Task: estimate the r²SCAN+rVV10 result for a random solid solution of BiAsTe₃ (R3̄m, No. 166).
Answer: volume 32 Å³ per atom

Task: estimate the r2SCAN meta-GGA result for HfZr₄N₄ (I4/m, No. 87).
Answer: volume 13 Å³ per atom